Calculated properties

formula & symmetry & system & functional & result & measured \\
\hline
rhombohedral ordered Hg$_{0.4}$Cd$_{0.6}$S & #160 & - & r2SCAN & lowest optical-branch frequency at the BZ center (negative for an imaginary mode) 19.81 cm^-1 & - \\
Mg2CdHgS2Se2 & Pmm2 & +3% biaxial strain in the (010) plane & r2SCAN+D3(BJ) & lowest optical-branch frequency at the BZ center (negative for an imaginary mode) 28.64 cm^-1; mean high-frequency relative permittivity 5.501; zero-frequency electronic refractive index (directional average) 2.345 & - \\
tetragonal strontium titanate & - & +3.6% [110]/[001] shear strain & N12 & lowest optical-branch frequency at the BZ center (negative for an imaginary mode) -120.7 cm^-1 & - \\
cubic V$_{2}$MoCr & #216 & biaxial ε$_{∥}$ = +1.5%, (001) plane & r2SCAN & lowest optical-branch frequency at the BZ center (negative for an imaginary mode) 236.7 cm^-1 & - \\
tetragonal rutile tin dioxide & - & biaxial ε$_{∥}$ = +2%, (100) plane & LDA & lowest optical-branch frequency at the BZ center (negative for an imaginary mode) 63.29 cm^-1 & - \\
cubic W$_{3}$In & #223 & - & PBEsol & lowest optical-branch frequency at the BZ center (negative for an imaginary mode) 77.99 cm^-1; electron-phonon coupling constant λ 0.500; electron mean free path at 300 K 4.672 nm & - \\
monoclinic AgPb$_{2}$Br$_{5}$ & #15 & at 1.5 GPa & r2SCAN & lowest optical-branch frequency at the BZ center (negative for an imaginary mode) 25.35 cm^-1; mean high-frequency relative permittivity 5.684; zero-frequency electronic refractive index (directional average) 2.384 & - \\
tetragonal Ac$_{3}$O$_{4}$Br & #123 & - & r2SCAN & lowest optical-branch frequency at the BZ center (negative for an imaginary mode) 35.02 cm^-1; mean high-frequency relative permittivity 3.918; zero-frequency electronic refractive index (directional average) 1.979; birefringence Δn (n$_{e}$ − n$_{o}$) -0.102 & - \\
orthorhombic Pd$_{2}$B & #58 & - & PET-MAD-S 1.6 (machine-learned potential) & lowest optical-branch frequency at the BZ center (negative for an imaginary mode) 106.1 cm^-1 & - \\
orthorhombic In$_{4}$GaAsSb$_{4}$ & #44 & - & PBEsol & lowest optical-branch frequency at the BZ center (negative for an imaginary mode) 32.86 cm^-1; direction-averaged lattice contribution to the thermal conductivity at 300 K 8.286 W/(m·K); orientation-averaged phonon thermal conductivity at 300 K for isotopically pure material 8.324 W/(m·K) & - \\
tetragonal Rh$_{2}$CuSn & #123 & - & PET-OMat-S (machine-learned potential) & lowest optical-branch frequency at the BZ center (negative for an imaginary mode) 72.66 cm^-1 & - \\
cubic LaYGaAl & #216 & - & HSE06 & lowest optical-branch frequency at the BZ center (negative for an imaginary mode) 137.5 cm^-1 & - \\
8H-zinc sulfide & #186 & - & HSE06 & lowest optical-branch frequency at the BZ center (negative for an imaginary mode) 33.82 cm^-1 & - \\
trigonal K$_{2}$LiIrH$_{6}$ & #164 & - & HSE06 & lowest optical-branch frequency at the BZ center (negative for an imaginary mode) 79.20 cm^-1 & - \\
tetragonal ScTi$_{2}$PdN & #140 & - & SevenNet-0 (machine-learned potential) & lowest optical-branch frequency at the BZ center (negative for an imaginary mode) 39.79 cm^-1 & - \\
cubic MgRhSb & #216 & - & PET-OMat-S (machine-learned potential) & lowest optical-branch frequency at the BZ center (negative for an imaginary mode) 161.9 cm^-1 & - \\
monoclinic Ta$_{4}$NbW & #12 & - & PBEsol & lowest optical-branch frequency at the BZ center (negative for an imaginary mode) 109.5 cm^-1 & - \\
monoclinic InGaBi$_{2}$S$_{2}$ & #8 & +3.38% [001]/[010] shear strain & LDA & lowest optical-branch frequency at the BZ center (negative for an imaginary mode) 43.53 cm^-1 & - \\
aluminium chloride & No. 148 & at p = 4.5 GPa & rVV10 & lowest optical-branch frequency at the BZ center (negative for an imaginary mode) 132.0 cm^-1 & - \\
orthorhombic SiC (silicon carbide) & #44 & at 15 GPa & r2SCAN & lowest optical-branch frequency at the BZ center (negative for an imaginary mode) 252.0 cm^-1; direction-averaged lattice contribution to the thermal conductivity at 300 K 300.6 W/(m·K); orientation-averaged phonon thermal conductivity at 300 K for isotopically pure material 332.3 W/(m·K) & SiC (hexagonal (listed as wurtzite), P63mc) at ambient pressure: thermal conductivity = 4.9 W/(cm K) \\
K2Li2PtO4 & C2/m & +1% uniaxial strain along [001], other dimensions held & MACE-MPA-0 (machine-learned potential) & lowest optical-branch frequency at the BZ center (negative for an imaginary mode) 67.34 cm^-1 & - \\
orthorhombic CaO$_{2}$ (calcium peroxide) & #71 & - & PBEsol & lowest optical-branch frequency at the BZ center (negative for an imaginary mode) 222.7 cm^-1; direction-averaged lattice contribution to the thermal conductivity at 300 K 10.86 W/(m·K); orientation-averaged phonon thermal conductivity at 300 K for isotopically pure material 10.95 W/(m·K) & - \\
trigonal Mg$_{2}$Al$_{2}$Te$_{4}$Se & #164 & -1% strain applied along the [1-100] axis & rVV10 & lowest optical-branch frequency at the BZ center (negative for an imaginary mode) 27.55 cm^-1 & - \\
trigonal Hf$_{3}$SSe$_{4}$Te & #156 & +0.5% strain applied along the [11-20] axis & rVV10 & lowest optical-branch frequency at the BZ center (negative for an imaginary mode) 17.80 cm^-1 & - \\